Sn₂Cd₂PbSeTe₄ (#65) by PET-OMAD-S (machine-learned potential) (remark: doubtful: the cell and its end members may not have kept one structure) => enthalpy of mixing ΔH_mix from the I4/mmm end members Sn₂Pb₃SeTe₄ and Sn₂Cd₃SeTe₄ 15.40 meV per atom